First-principles data

Crystal & Space group & System & Theory & Remark & Result \\
\hline
quartz (SiO$_2$) & P3$_2$21, no. 154 & ($\mathrm{H_{i}}$–$\mathrm{P_{Si}}$) defect complex, net magnetization 1 μB (q = -1), 0 μB (q = -2), metastable geometry for q = -2 & DD-r2SCAN & one charge is never the lowest (negative U); a lower electronic state was found; the pair isn't bound at some charges; such values missed their lab check & relaxation energy (charge -1, from the geometry of charge -2) 2.81 eV; relaxation energy (charge -2, from the geometry of charge -1) 2.47 eV \\
ZrHfO$_4$ & Pc, no. 7 & $\mathrm{Rh_{Hf}}$, spin magnetic moments of 2 and 1 μB in charge states +1 and 0, respectively & HISS & such values missed their lab check & relaxation energy (charge +1, from the geometry of charge 0) 1.03 eV; Huang Rhys factor (charge +1, from the geometry of charge 0) 30; effective phonon energy (charge +1, along the +1/0 configuration coordinate) 28 meV; relaxation energy (charge 0, from the geometry of charge +1) 1.11 eV; Huang Rhys factor (charge 0, from the geometry of charge +1) 32; effective phonon energy (charge 0, along the +1/0 configuration coordinate) 29 meV \\
wurtzite GaN & P6$_3$mc, no. 186 & ($\mathrm{F_{i}}$–$\mathrm{Li_{Ga}}$) defect complex, spin magnetic moments of 1 and 0 μB in charge states -2 and -3, respectively & DD-r2SCAN & the pair isn't bound at some charges; such values missed their lab check & relaxation energy (charge -2, from the geometry of charge -3) 1.01 eV; Huang Rhys factor (charge -2, from the geometry of charge -3) 28; effective phonon energy (charge -2, along the -2/-3 configuration coordinate) 33 meV; relaxation energy (charge -3, from the geometry of charge -2) 1.07 eV; Huang Rhys factor (charge -3, from the geometry of charge -2) 26; effective phonon energy (charge -3, along the -2/-3 configuration coordinate) 37 meV \\
polar orthorhombic HfO$_2$ & Pca2$_1$, no. 29 & $\mathrm{In_{Hf}}$, spin magnetic moments of 1 and 0 μB in charge states 0 and -1, respectively & r²SCAN & the same atoms are lower as another defect; from an extrapolated curve; such values missed their lab check & relaxation energy (charge 0, from the geometry of charge -1) 0.72 eV; Huang Rhys factor (charge 0, from the geometry of charge -1) 26 \\